RPBE//rev-vdW-DF2 run on the reaction N2H4* → NH2NH* + H* on Ru(10-15) precovered with 0.6 cymene per nm², 1.69 nm² cell, cymene: p-cymene (remark: the search may have missed a lower arrangement of the layer; the clean surface's cell may differ in width) finished: difference in gas-referenced transition-state energy between the covered and clean surfaces (covered − clean) = 0.17 eV
PW6B95-D3(BJ)//ωB97X-D3(BJ) run on prereaction adduct in the vapor-phase silylation ScCl3 + Si2Cl6 → Sc(SiCl3)Cl2 + SiCl4, singlet spin state (remark: not checked against measurements) finished: enthalpy at 298 K with respect to the infinitely separated reactants = -61.8 kJ/mol
RPBE//rev-vdW-DF2 run on CH2CHCH2* dissociation to CH2CHCH* + H* on the CoSi2(110) surface exposing both Co and Si (remark: not checked against measurements) finished: reaction energy for separately adsorbed reactants and products = -0.08 eV
PBE0-D3(BJ)//ωB97X-D3(BJ) run on gaseous Hf(OMe)4(SMe2), name: (dimethyl sulfide)tetramethoxohafnium (remark: not checked against measurements) finished: ionization energy without geometry relaxation = 8.43 eV, adiabatic ionization energy (AIE) = 7.71 eV, EA_ad (anion is a loosely bound fragment complex) = 0.04 eV, VDE (fragmented anion, loosely held together) = 3.63 eV